silicon (space group Fd-3m, #227), C substituting for Si at the interstitial-type Frank partial, Burgers vector 1/3⟨111⟩, line along ⟨110⟩, fault plane (111), core structure: 5/7 ring, with every atom fourfold, one defect per 15.4 Å of line; r2SCAN meta-GGA; distance from C to its nearest atom (in the bulk, charge 0): 2.01 Å; Löwdin charge of C (in the bulk, charge 0): -0.77 e; relaxation volume (in the bulk, charge 0): -25.1 Å³
two-step thermal ALD of RhAl by exposure of Al/Rh-terminated RhAl(110) to the [Rh(acac)3] precursor and then the Al(CH3)3 co-reactant, doses: 10 Pa for 2 s then 100 Pa for 10 s, with 5 s purges, acac: acetylacetonate; a mean-field microkinetic model on rev-vdW-DF2 (worse than guessing on published processes) (remark: this model missed its lab check; the model has no sink for the precursor's carbon, so any that stays limits growth; no growth of RhAl, with solid C favoured; that may be false, as this functional puts deposition too far uphill); net Al growth per cycle (100 °C): 0.00 atoms/nm²; net Rh growth per cycle (100 °C): 0.00 atoms/nm²; net Al growth per cycle (400 °C): 0.00 atoms/nm²; net Rh growth per cycle (400 °C): 0.00 atoms/nm²
gaseous (CH3)2NCH2CH2CH; ωB97M-V//ωB97X-D3(BJ) (remark: not checked against measurements; a ground state's spin is unsure); adiabatic ionization energy (the cation is rearranged): 4.44 eV
TiO2 in the anatase structure with Ti-site substitution of 1 Si per 8 f.u., (101) epitaxial film at a biaxial misfit strain of 0%, P-42m phase; r2SCAN+rVV10 (remark: not checked against measurements); theoretical band gap: 2.18 eV
amorphous Ga2O3, O atom (neighbours Ga at 1.86 Å (which has 5 O), Ga at 1.88 Å (4 O), Ga at 1.90 Å (5 O)), defect-free, quenched sample 4, rearranged to a lower form, 1 eV broadening, energy scale calibrated to ZnO's measured peak; LAK with a full core hole on r2SCAN geometries (remark: not checked against measurements; a learned potential made the glass); peak cross-section of the O K-edge absorption (1st of 2 peaks): 1.31 Mb; peak cross-section of the O K-edge absorption (2nd of 2 peaks): 0.59 Mb
rutile TiO2 (space group P42/mnm), Er on Ti's site; HSE06 hybrid DFT; distance from the Er atom to its nearest neighbour, O (charge +1): 2.12 Å; displacement of the Er atom from the lattice site (charge +1): 0.47 Å; distance from the Er atom to its nearest neighbour, O (charge -1): 2.16 Å; displacement of the Er atom from the lattice site (charge -1): 0.07 Å
substitutional Si at a site 4.6 Å below the W(100) surface; rev-vdW-DF2 (remark: this method missed its lab check on pure metals); substitution energy (Si taken from solid Si, W returned to solid W): 0.88 eV
AlCl3 on bare La2O3(0001) in its hexagonal polymorph, undissociated, 0.83 molecules/nm²; ωB97M-V//r2SCAN+rVV10 (remark: not checked against measurements; counts from the monomer, though the vapour can be largely dimers); adsorption energy (negative if bound): -3.63 eV